DFT results

* low-density amorphous InGaZnO4 (5.53 g/cm³), O atom (of a hydroxyl; neighbours Zn at 2.05 Å (which has 5 O), In at 2.22 Å (6 O), In at 2.25 Å (6 O); H at 0.967 Å; 0.97 Å from the defect) at interstitial H (charge +1; as a hydroxyl; nearest metals Zn at 2.6 Å, In at 2.7 Å, In at 2.8 Å, Ga at 3.2 Å and Ga at 3.2 Å), broadening width 1 eV, energies corrected to reproduce the experimental peak in ZnO: LAK with a full core hole on r2SCAN geometries (remark: not checked against measurements; a learned potential made the glass; includes a lasting rearrangement of the glass) O K-edge XANES peak height (absolute cross section, peak 1 of 4) 1.18 Mb, σ_abs at O K-edge peak 2 of 4 0.99 Mb, O K-edge absorption cross section at the 3rd of 4 peaks 0.99 Mb, σ_abs at the 4th of 4 O K-edge maxima 0.45 Mb
* a-GaZnO (Ga:Zn = 2:1), O atom (neighbours Ga at 1.84 Å (which has 4 O), Ga at 1.88 Å (4 O), Ga at 1.92 Å (5 O); 1.85 Å from the defect) at an O vacancy (charge +2; the missing O was bonded to 2 Ga and 1 Zn; nearest metals Ga at 1.9 Å, Ga at 2.2 Å, Zn at 2.5 Å, Ga at 3.4 Å and Ga at 3.5 Å), broadening width 1 eV, energies corrected to reproduce the experimental peak in ZnO: LAK with a full core hole on r2SCAN geometries (remark: not checked against measurements; a learned potential made the glass) O K-edge XANES peak height (absolute cross section, peak 1 of 2) 1.45 Mb, σ_abs at O K-edge peak 2 of 2 0.46 Mb